Simulation summary

(001)-oriented BaAsF surface in Cmcm, orthorhombic, t_film = 10.7 Å
functional: MS-PBEl
remark: doubtful: it includes the strain energy of another functional's geometry
γ_surf: 0.35 J/m2

Ti2RhSi2 in P4/mbm, (100) surface, 9.1 Å film
functional: DFT-LDA
calculated energy band gap: 0.00 eV

Cs2SnBrI3 in Immm, orthorhombic
functional: GGA-PBEsol
vt (polycrystal): 1.102 km s⁻¹
Debye temperature from elastic constants: 101.3 K

Sn5Ge8C in Cm, monoclinic, In-on-Sn substitution (In(Sn)) (site 5 of 5), 1/15 substitution
functional: r²SCAN
lattice constant a: 7.163 Å
cell length b: 4.134 Å
cell parameter along the c axis: 23.96 Å
doped-site bond distance d_avg, averaged over the 4 nearest neighbours: 2.588 Å
relative change in mean atomic volume: -0.203 %

ordered ZrI2.5Cl0.5 in Amm2, orthorhombic
functional: GGA-PBEsol
remark: doubtful: it includes the strain energy of another functional's geometry
E_form: -1.31 eV/atom

InGa4P2Sb3 in R3m, neutral Ga vacancy (site 1 of 4), 30-atom cell, from the pure elements
functional: HSE
remark: doubtful: it includes the strain energy of another functional's geometry
formation energy E_f: 2.55 eV

Pb5SnS3Se3 in Pmm2, orthorhombic, Cl-on-S substitution (Cl(S)) (site 1 of 3), 1/12 substitution
functional: GGA-PBEsol
remark: doubtful
ΔE_sub: -0.57 eV

(110)-oriented MnRhCoGa surface in F-43m, cubic, t_film = 8.2 Å
functional: HSE
remark: doubtful: it includes the strain energy of another functional's geometry
γ_surf: 1.64 J/m2

(110)-oriented Sc5MnCu4 surface in P4/mmm, tetragonal, t_film = 9.0 Å
functional: r²SCAN
DOS within ~0.2 eV of EF: 0.904 states/eV per atom
spin polarisation near the Fermi level: -8.43 %
largest atomic spin magnetic moment: 3.884 Bohr magnetons

BaZnIn3 in I4mm, tetragonal
functional: r²SCAN
lattice constant a: 4.780 Å
cell parameter along the c axis: 12.00 Å

VW in Fd-3m, (111) surface, 14.1 Å film
functional: AM05
remark: doubtful: it includes the strain energy of another functional's geometry
γ_surf: 3.61 J/m2

Mn3Sn, (10-10)-oriented film, thickness ≈ 9 Å
functional: GGA-PBEsol
remark: doubtful
DOS within ~0.2 eV of EF: 0.974 states/eV per atom
spin polarisation near the Fermi level: -12.04 %
largest atomic spin magnetic moment: 2.551 Bohr magnetons

Hf3TiNb2CoSb2 in Amm2, orthorhombic
functional: r²SCAN
mass density: 10.35 g/cm³
mean nearest-neighbour distance: 2.719 Å
lattice constant a: 3.479 Å
cell length b: 13.08 Å
cell parameter along the c axis: 7.552 Å
average nearest-neighbor distance around Ti (CN = 13): 3.120 Å

CaBi2O6 in P-31m, trigonal
functional: DFT-LDA
me*: 0.27 m_e

CuSn3O4 in I4mm, tetragonal
functional: r2SCAN+D3(BJ)
average volume per atom: 16.8 Å^3/atom

LaScAs2Te2 in Pmn2_1, orthorhombic
functional: HSE
average nearest-neighbor distance around La (CN = 9): 3.221 Å

(010)-oriented Pb5SSe2Te2 surface in Immm, orthorhombic, t_film = 9.3 Å
functional: HSE
γ_surf: 0.18 J/m2

Ca4Nb4SnGe3 in Amm2, orthorhombic
functional: r²SCAN
average nearest-neighbor distance around Sn (CN = 9): 3.018 Å

ZrSnS3Te in P3m1, trigonal, neutral S vacancy (V(S)) (site 2 of 3), relative to the pure elements, supercell of 24 atoms
functional: r²SCAN
remark: doubtful: it includes the strain energy of another functional's geometry
formation energy E_f: 1.82 eV

AlB2SbAs2 in Cm
functional: r²SCAN
remark: doubtful: it relaxed to a cell whose proportions differ from the given one's by over 8%
incompressibility: 94 GPa

cubic perovskite KVF3, Ba-on-K substitution (Ba(K)), 1/8 substitution
functional: DD-RSH-CAM
remark: not the ground state; doubtful: the moment doesn't fit the electron count, so bands are partly filled on this k-mesh
calculated largest gap near EF: 5.152 eV
calculated energy gap between occupied and unoccupied states: 0.000 eV
total spin magnetic moment of the cell: 24.75 Bohr magnetons
largest atomic spin magnetic moment: 2.500 Bohr magnetons

Li2BaCd2Ge2 in R-3m, rhombohedral
functional: r²SCAN
average volume per atom: 22.8 Å^3/atom

Pt3Cu16Au2Zn3 in P1, triclinic, dopant pair: middle
functional: r2SCAN-L
remark: doubtful: it includes the strain energy of another functional's geometry
E_int of the pair (< 0 for attraction): -0.137 eV

Ti5Mo2C7 in R-3m, V substituting for Ti (site 1 of 3), 6.67% V
functional: r²SCAN
DOS within ~0.4 eV of EF: 0.264 states/eV per atom